DFT results

We ran Boltzmann equation in PET-MAD, on a structure that the potential relaxed and DFT didn't on Ba<sub>2</sub>PbSi<sub>3</sub>O<sub>9</sub> in P-1 (temperature: 300) and found that its relative coherence contribution to the lattice thermal conductivity at 300 K (BTE, machine-learned potential) is 21.68 %, its four-phonon scattering fraction for heat-carrying phonons at 300 K (BTE, MLIP) is 9.0 %, its mean free path above which phonons carry half of the heat at 300 K (Boltzmann transport, machine-learned potential) is 11.2 nm, its BTE-calculated a-axis lattice thermal conductivity κ<sub>L</sub> at T = 300 K using a machine learning potential (MLP) is 1.32 W/m·K, its κ<sub>L</sub> along b at 300 K (BTE, MLIP) is 0.99 W/m·K and its lattice thermal conductivity along [001] at 300 K obtained by solving the BTE with MLIP force constants is 1.14 W/m·K.

We ran Boltzmann equation in PET-MAD, on a structure that the potential relaxed and DFT didn't on K<sub>2</sub>BeSnTe<sub>4</sub> in C2/c (temperature: 300) and found that its relative coherence contribution to the lattice thermal conductivity at 300 K (BTE, machine-learned potential) is 48.10 %, its four-phonon scattering fraction for heat-carrying phonons at 300 K (BTE, MLIP) is 15.3 %, its mean free path above which phonons carry half of the heat at 300 K (Boltzmann transport, machine-learned potential) is 14.1 nm, its BTE-calculated a-axis lattice thermal conductivity κ<sub>L</sub> at T = 300 K using a machine learning potential (MLP) is 0.31 W/m·K, its κ<sub>L</sub> along b at 300 K (BTE, MLIP) is 0.30 W/m·K and its lattice thermal conductivity along [001] at 300 K obtained by solving the BTE with MLIP force constants is 0.19 W/m·K.

We ran Boltzmann equation in PET-MAD, on a structure that the potential relaxed and DFT didn't on Cu<sub>5</sub>AuO<sub>3</sub> in P-3m1 (temperature: 300) and found that its relative coherence contribution to the lattice thermal conductivity at 300 K (BTE, machine-learned potential) is 10.73 %, its four-phonon scattering fraction for heat-carrying phonons at 300 K (BTE, MLIP) is 16.9 %, its mean free path above which phonons carry half of the heat at 300 K (Boltzmann transport, machine-learned potential) is 5.4 nm, its BTE-calculated a-axis lattice thermal conductivity κ<sub>L</sub> at T = 300 K using a machine learning potential (MLP) is 2.77 W/m·K, its κ<sub>L</sub> along b at 300 K (BTE, MLIP) is 2.77 W/m·K and its lattice thermal conductivity along [001] at 300 K obtained by solving the BTE with MLIP force constants is 2.63 W/m·K.

When PbCu2O2 in C2/c (temperature: 300) is calculated with Boltzmann equation in PET-MAD, on a structure that the potential relaxed and DFT didn't, the relative coherence contribution to the lattice thermal conductivity at 300 K (BTE, machine-learned potential) is 5.09 %, the four-phonon scattering fraction for heat-carrying phonons at 300 K (BTE, MLIP) is 18.4 %, the mean free path above which phonons carry half of the heat at 300 K (Boltzmann transport, machine-learned potential) is 19.7 nm, the BTE-calculated a-axis lattice thermal conductivity κ<sub>L</sub> at T = 300 K using a machine learning potential (MLP) is 3.56 W/m·K, the κ<sub>L</sub> along b at 300 K (BTE, MLIP) is 2.71 W/m·K and the lattice thermal conductivity along [001] at 300 K obtained by solving the BTE with MLIP force constants is 2.71 W/m·K.

When BeAl2O4 (Pnma) is measured, the thermal conductivity is 23 W/(m K) (single crystal, undoped). We ran Boltzmann equation in PET-MAD, on a structure that the potential relaxed and DFT didn't on BeAl<sub>2</sub>O<sub>4</sub> in Pnma (temperature: 300) and found that its relative coherence contribution to the lattice thermal conductivity at 300 K (BTE, machine-learned potential) is 2.70 %, its four-phonon scattering fraction for heat-carrying phonons at 300 K (BTE, MLIP) is 3.3 %, its mean free path above which phonons carry half of the heat at 300 K (Boltzmann transport, machine-learned potential) is 43.5 nm, its BTE-calculated a-axis lattice thermal conductivity κ<sub>L</sub> at T = 300 K using a machine learning potential (MLP) is 18.73 W/m·K, its κ<sub>L</sub> along b at 300 K (BTE, MLIP) is 28.65 W/m·K and its lattice thermal conductivity along [001] at 300 K obtained by solving the BTE with MLIP force constants is 30.97 W/m·K.

When BaYMg3AgSb4 in P21/m (temperature: 300) is calculated with Boltzmann equation in PET-MAD, on a structure that the potential relaxed and DFT didn't, the relative coherence contribution to the lattice thermal conductivity at 300 K (BTE, machine-learned potential) is 10.53 %, the four-phonon scattering fraction for heat-carrying phonons at 300 K (BTE, MLIP) is 10.6 %, the mean free path above which phonons carry half of the heat at 300 K (Boltzmann transport, machine-learned potential) is 33.5 nm, the BTE-calculated a-axis lattice thermal conductivity κ<sub>L</sub> at T = 300 K using a machine learning potential (MLP) is 1.25 W/m·K, the κ<sub>L</sub> along b at 300 K (BTE, MLIP) is 1.68 W/m·K and the lattice thermal conductivity along [001] at 300 K obtained by solving the BTE with MLIP force constants is 1.28 W/m·K.

We ran Boltzmann equation in PET-MAD, on a structure that the potential relaxed and DFT didn't on MgTe in F-43m (temperature: 300) and found that its relative coherence contribution to the lattice thermal conductivity at 300 K (BTE, machine-learned potential) is 1.08 %, its four-phonon scattering fraction for heat-carrying phonons at 300 K (BTE, MLIP) is 20.1 %, its mean free path above which phonons carry half of the heat at 300 K (Boltzmann transport, machine-learned potential) is 165.5 nm, its BTE-calculated a-axis lattice thermal conductivity κ<sub>L</sub> at T = 300 K using a machine learning potential (MLP) is 16.80 W/m·K, its κ<sub>L</sub> along b at 300 K (BTE, MLIP) is 16.80 W/m·K and its lattice thermal conductivity along [001] at 300 K obtained by solving the BTE with MLIP force constants is 16.80 W/m·K.

We ran Boltzmann equation in PET-MAD, on a structure that the potential relaxed and DFT didn't on CaGa<sub>2</sub>Al<sub>2</sub>As<sub>4</sub> in P-3m1 (temperature: 300) and found that its relative coherence contribution to the lattice thermal conductivity at 300 K (BTE, machine-learned potential) is 1.02 %, its four-phonon scattering fraction for heat-carrying phonons at 300 K (BTE, MLIP) is 6.9 %, its mean free path above which phonons carry half of the heat at 300 K (Boltzmann transport, machine-learned potential) is 59.3 nm, its BTE-calculated a-axis lattice thermal conductivity κ<sub>L</sub> at T = 300 K using a machine learning potential (MLP) is 15.30 W/m·K, its κ<sub>L</sub> along b at 300 K (BTE, MLIP) is 15.30 W/m·K and its lattice thermal conductivity along [001] at 300 K obtained by solving the BTE with MLIP force constants is 7.96 W/m·K.

When Sn2Ge in P43212 (temperature: 300) is calculated with Boltzmann equation in PET-MAD, on a structure that the potential relaxed and DFT didn't, the relative coherence contribution to the lattice thermal conductivity at 300 K (BTE, machine-learned potential) is 1.19 %, the four-phonon scattering fraction for heat-carrying phonons at 300 K (BTE, MLIP) is 10.6 %, the mean free path above which phonons carry half of the heat at 300 K (Boltzmann transport, machine-learned potential) is 210.7 nm, the BTE-calculated a-axis lattice thermal conductivity κ<sub>L</sub> at T = 300 K using a machine learning potential (MLP) is 5.92 W/m·K, the κ<sub>L</sub> along b at 300 K (BTE, MLIP) is 5.92 W/m·K and the lattice thermal conductivity along [001] at 300 K obtained by solving the BTE with MLIP force constants is 3.99 W/m·K.

We ran Boltzmann equation in PET-MAD, on a structure that the potential relaxed and DFT didn't on Lu<sub>2</sub>O<sub>2</sub>S in P-3m1 (temperature: 300, grain: 20) and found that its relative coherence contribution to the lattice thermal conductivity at 300 K (BTE, machine-learned potential) is 1.00 %, its four-phonon scattering fraction for heat-carrying phonons at 300 K (BTE, MLIP) is 5.0 %, its mean free path above which phonons carry half of the heat at 300 K (Boltzmann transport, machine-learned potential) is 57.1 nm, its BTE-calculated a-axis lattice thermal conductivity κ<sub>L</sub> at T = 300 K using a machine learning potential (MLP) is 16.95 W/m·K, its κ<sub>L</sub> along b at 300 K (BTE, MLIP) is 16.95 W/m·K and its lattice thermal conductivity along [001] at 300 K obtained by solving the BTE with MLIP force constants is 10.34 W/m·K.

We ran Boltzmann equation in PET-MAD, on a structure that the potential relaxed and DFT didn't on KAl<sub>2</sub>GeAs in P-3m1 (temperature: 300) and found that its relative coherence contribution to the lattice thermal conductivity at 300 K (BTE, machine-learned potential) is 2.25 %, its four-phonon scattering fraction for heat-carrying phonons at 300 K (BTE, MLIP) is 11.7 %, its mean free path above which phonons carry half of the heat at 300 K (Boltzmann transport, machine-learned potential) is 27.2 nm, its BTE-calculated a-axis lattice thermal conductivity κ<sub>L</sub> at T = 300 K using a machine learning potential (MLP) is 7.22 W/m·K, its κ<sub>L</sub> along b at 300 K (BTE, MLIP) is 7.22 W/m·K and its lattice thermal conductivity along [001] at 300 K obtained by solving the BTE with MLIP force constants is 2.19 W/m·K.

When MgBeTe<sub>2</sub> in P-4m2 (temperature: 300) is calculated with Boltzmann equation in PET-MAD, on a structure that the potential relaxed and DFT didn't, the relative coherence contribution to the lattice thermal conductivity at 300 K (BTE, machine-learned potential) is 0.18 %, the four-phonon scattering fraction for heat-carrying phonons at 300 K (BTE, MLIP) is 13.8 %, the mean free path above which phonons carry half of the heat at 300 K (Boltzmann transport, machine-learned potential) is 95.6 nm, the BTE-calculated a-axis lattice thermal conductivity κ<sub>L</sub> at T = 300 K using a machine learning potential (MLP) is 23.88 W/m·K, the κ<sub>L</sub> along b at 300 K (BTE, MLIP) is 23.88 W/m·K and the lattice thermal conductivity along [001] at 300 K obtained by solving the BTE with MLIP force constants is 18.50 W/m·K.